DFT results

Q: What does PBE give for an I dopant on a Se site (6-fold site) in a sheet of Bi2Sb2As2Se2Te7 (1 in 4)?
A: The lattice constant a is 4.276 Å, the lattice constant b is 11.33 Å, the height between the outermost atoms is 7.505 Å, the mean distance from the doped site to its 6 nearest neighbours is 3.325 Å and the change in area per atom is 2.791 %.

Q: What does PBEsol give for Au substituting for Fe in full-Heusler TaFe2Al in Fm-3m (1 in 16)?
A: The lattice constant a is 5.892 Å, the mean distance from the doped site to its 8 nearest neighbours is 2.636 Å and the change in volume per atom is 2.365 %.

Task: estimate the r2SCAN+D3(BJ) result for a P dopant on a S site (site 3 of 7) in ordered SnS1.75Se0.25 in P3m1 (1 in 21).
Answer: lattice constant a 3.698 Å, lattice constant c 23.59 Å, mean distance from the doped site to its 3 nearest neighbours 2.574 Å and change in volume per atom -0.372 %

Task: estimate the PBE result for Sr substituting for Sc in Sc2InAlN4 in C2/m (1 in 8).
Answer: lattice constant a 10.45 Å, lattice constant b 3.225 Å, lattice constant c 5.581 Å, mean distance from the doped site to its 6 nearest neighbours 2.446 Å and change in volume per atom 3.432 %

Q: What does PBEsol give for low cristobalite (silica)?
A: The lattice constant a is 5.026 Å, the lattice constant c is 7.004 Å, the density is 2.255 g/cm³, the mean distance to the nearest neighbour is 1.620 Å and the shortest distance between two atoms is 1.620 Å.
When it is measured, a = 4.97, c = 6.93 Å (α-cristobalite, 298 K) and the density is 2.3 g/cm³ (cristobalite, listed as specific gravity).

Q: What does PBEsol give for AuGaSeTe in R3m?
A: The lattice constant a is 4.308 Å, the lattice constant c is 20.39 Å, the density is 7.194 g/cm³, the mean distance to the nearest neighbour is 2.508 Å and the shortest distance between two atoms is 2.389 Å.

Task: estimate the PBE result for cadmium aluminate in I4_1/amd.
Answer: lattice constant a 5.994 Å and lattice constant c 8.476 Å

Task: estimate the PBEsol result for RbH2CdOI3 in Cc.
Answer: lattice constant a 10.89 Å, lattice constant b 10.25 Å, lattice constant c 8.556 Å, density 4.150 g/cm³, mean distance to the nearest neighbour 2.099 Å and β of the conventional cell 90.40 °
Experiment gives it a density of 3.9 g/cm³ (single crystal, measured density).

Task: estimate the LDA result for an In dopant on a Ge site (site 4 of 9) in ordered Ge0.9Si0.1 in R3m (1 in 36).
Answer: lattice constant a 3.966 Å, lattice constant c 48.72 Å, mean distance from the doped site to its 4 nearest neighbours 2.529 Å and change in volume per atom 1.112 %

Task: estimate the r2SCAN result for CrMo3C2N2 in P-3m1 (remark: doubtful).
Answer: lattice constant a 2.848 Å and lattice constant c 11.07 Å

Q: What does PBEsol give for YSc4N5 in I4/m?
A: The lattice constant a is 7.189 Å and the lattice constant c is 4.566 Å.

Q: What does PBEsol give for In3GaAs4 in Amm2?
A: The lattice constant a is 4.228 Å, the lattice constant b is 8.467 Å and the lattice constant c is 11.97 Å.

Task: estimate the PBEsol result for As substituting for Si (site 4 of 4) in Si in P-1 (1 in 32).
Answer: lattice constant a 3.902 Å, lattice constant b 6.271 Å, lattice constant c 7.157 Å, mean distance from the doped site to its 4 nearest neighbours 2.416 Å and change in volume per atom 0.193 %

Q: What does PBEsol give for F substituting for O in HfTiNO in R3m (25% F)?
A: The lattice constant a is 3.108 Å, the lattice constant c is 15.34 Å, the mean distance from the doped site to its 6 nearest neighbours is 2.323 Å and the change in volume per atom is 2.111 %.

Q: What does PBE give for a Cd dopant on an Al site (site 1 of 2) in ordered Ga0.5Al0.5N in P3m1 (1 in 8)?
A: The lattice constant a is 3.196 Å, the lattice constant c is 10.43 Å, the mean distance from the doped site to its 4 nearest neighbours is 2.180 Å and the change in volume per atom is 2.944 %.

Q: What does rev-vdW-DF2 give for an Al dopant on a Ge site (site 1 of 4) in ordered GeS0.25Se0.75 in Pm (12.5% Al)?
A: The lattice constant a is 4.340 Å, the lattice constant b is 3.835 Å, the lattice constant c is 10.84 Å, the mean distance from the doped site to its 3 nearest neighbours is 2.511 Å and the change in volume per atom is -1.783 %.

Task: estimate the PBE result for Al substituting for Hg (site 3 of 5) in CdHg5S6 in Pm (10% Al).
Answer: lattice constant a 7.273 Å, lattice constant b 4.228 Å, lattice constant c 10.34 Å, mean distance from the doped site to its 4 nearest neighbours 2.331 Å and change in volume per atom -0.982 %

Task: estimate the PBEsol result for a F dopant on a S site (site 1 of 3) in mercury sulfide in P6_3mc (1 in 18).
Answer: lattice constant a 4.187 Å, lattice constant c 20.33 Å, mean distance from the doped site to its 4 nearest neighbours 2.881 Å and change in volume per atom 1.129 %

Q: What does PBEsol give for a Si dopant on a Ga site in InGaPAs in R3m (1 in 7)?
A: The lattice constant a is 4.075 Å, the lattice constant c is 20.09 Å, the mean distance from the doped site to its 4 nearest neighbours is 2.364 Å and the change in volume per atom is 0.077 %.

Task: estimate the PBE result for Li6F5Cl in P2/m.
Answer: lattice constant a 5.699 Å, lattice constant b 2.982 Å and lattice constant c 7.314 Å

Task: estimate the PBE+D3(BJ) result for As substituting for Se (site 2 of 6) in WMoSe3Te in P3m1 (1 in 18).
Answer: lattice constant a 3.335 Å, lattice constant c 25.60 Å, mean distance from the doped site to its 3 nearest neighbours 2.526 Å and change in volume per atom -0.829 %

Q: What does PBE give for GeSiO4 in P2/c?
A: The lattice constant a is 4.258 Å, the lattice constant b is 5.256 Å, the lattice constant c is 4.688 Å, the density is 5.215 g/cm³, the mean distance to the nearest neighbour is 1.809 Å and the β of the conventional cell is 91.30 °.

Task: estimate the PBE result for S substituting for P in InAlPSb in R3m (25% S).
Answer: lattice constant a 4.359 Å, lattice constant c 20.97 Å, mean distance from the doped site to its 4 nearest neighbours 2.643 Å and change in volume per atom 2.037 %

Task: estimate the r2SCAN+D3(BJ) result for HfSeS in Cm.
Answer: lattice constant a 6.374 Å, lattice constant b 11.04 Å, lattice constant c 6.079 Å, density 6.743 g/cm³, mean distance to the nearest neighbour 2.571 Å and β of the conventional cell 90.72 °